Simulation summary

Calculations on an O atom (bonded to 2 Ga and 1 Zn; 2.81 Å from the defect) at an O vacancy (charge +2; the missing O was bonded to 3 Ga and 1 Zn; nearest metals Ga at 2.4 Å, Ga at 2.4 Å, Ga at 2.5 Å, Zn at 2.7 Å and Zn at 3.0 Å) in amorphous GaZnO_x (Ga/Zn = 2/1) with LAK on r2SCAN geometries (remark: such values missed their lab check; a learned potential made the glass; includes a lasting rearrangement of the glass) yield an oxygen-17 quadrupolar coupling C_Q of -5.22 MHz. With transition-state theory on RPBE with r2SCAN+rVV10's prefactor, we obtain for Cu_1 on Zn(0001) (remark: the same calculation in r2SCAN+rVV10 missed its lab check on barriers; the prefactor is assumed, and may be tenfold off) a per-path rate constant for adatom exchange with a surface atom at 25 °C of 7.7e+06 s⁻¹, a per-path rate constant for adatom exchange with a surface atom at 100 °C of 9.6e+07 s⁻¹, a per-path rate constant for adatom exchange with a surface atom at 250 °C of 1.7e+09 s⁻¹ and a per-path rate constant for adatom exchange with a surface atom at 400 °C of 8.5e+09 s⁻¹. Calculations on the reaction NH2* + MeOH → OMe* + NH3 (surface group's replacement) on GaN(10-10) surface with one NH2 bonded to each topmost Ga atom and one H to each topmost N atom (lateral cell size 0.99 nm²) with rev-vdW-DF2//r2SCAN+rVV10 (remark: not checked against measurements) yield an activation energy Ea measured from the adsorbed state of 0.95 eV, a TS energy relative to isolated reactants of 0.34 eV and a backward activation energy from the adsorbed product complex of 0.96 eV. Calculations on an In atom (bonded to 5 O; 3.79 Å from the defect) at interstitial H (charge -1; as H on metal; nearest metals Ga at 1.6 Å, In at 2.1 Å, Ga at 3.0 Å, Ga at 3.1 Å and Ga at 3.4 Å) in amorphous InGaO_x (In/Ga = 2/1) with r2SCAN (remark: not checked against measurements; a learned potential made the glass; usually not the lowest form at this charge; without the cell's charged background, about 0.2 eV higher per unit of positive charge; with the core hole its sign may differ) yield an initial-state ΔBE(In 1s) vs. the In mean in the defect-free film of -0.03 eV and an initial-state In 1s core-level binding energy shift relative to the same atom in the defect-free structure of -0.04 eV. Calculations on an F atom (in F6Mo; bonded to Mo, and to Ga of the surface; accepting an H bond from O; one of 2 alike) of reacted MoF6 (split into F5MoO (with O from the slab, on Ga) and F (on Ga)) on hydroxylated (010) face of beta-Ga2O3 bearing 5.8 terminal and 5.8 bridging OH groups per square nanometer (adsorbed at an areal density of 0.73/nm²) with HSE06 ΔSCF on r2SCAN+rVV10 geometries (remark: not checked against measurements; other products may be lower) yield a F 1s XPS chemical shift referenced to the F atom bonded to Mo in the free MoF6 molecule of -3.52 eV. With r2SCAN+rVV10, we obtain for a C atom (bonded to 2 O and C) of intact adsorbed CF3COOH on fluorinated (-111) surface of monoclinic HfO2 with 18.3 F atoms per nm² (adsorbed at an areal density of 0.76/nm²) (remark: the surface is metastable, as it has a lower form; a bond of the surface opens) a shortest C–O bond of 1.23 Å, a distance from C to its farthest bonded O neighbor of 1.28 Å, a C-C bond distance of 1.55 Å and a height relative to the topmost heavy atom of the surface before adsorption of 1.1 Å. Calculations on the reaction AlCpCl2* → AlCpCl* + Cl* on Al-terminated NiAl(100) with harmonic transition-state theory on RPBE//rev-vdW-DF2 yield a log10 of the reactive sticking coefficient at 300 °C of 0.0. Calculations on the band of the O-H stretch of OH bonded to Hf (the 3rd highest in wavenumber of 3 such; one mode per cell) at the reacting site before the step Hf-O-H* + Hf(NMe2)4 → Hf-O-Hf(NMe2)3* + HNMe2 (earlier: HfCl4 binds at O-H and loses Cl as HCl, then H2O replaces the grafted group's Cl with OH, releasing HCl (three times)) on alpha-cristobalite SiO2 (101) surface carrying 4.9 × 10¹⁴ single silanols/cm² (A_cell = 1.6 nm²) with PBEsol (remark: such values missed their lab check in r2SCAN+rVV10) yield a wave number (harmonic) of 3709 cm^-1.